[DFT-r2SCAN] gallium(III) arsenide in F-43m, No. 216, As on Ga's site at the As core of the 30° Shockley partial, Burgers vector 1/6⟨112⟩, line along ⟨110⟩, glide plane (111), core structure: glide set, with its core atoms paired along the line, one defect per 16.0 Å of line: nearest-neighbor distance of As at the dislocation core, charge state 0 = 2.54 Å, Löwdin atomic charge of As at the dislocation core (defect charge state 0) = 0.18 e, distance of the lowest-energy site from the dislocation core centre, charge state 0 = 2.2 Å, ΔV/V (Voronoi) of its most favorable site in the clean core (q = 0) = 8.0 %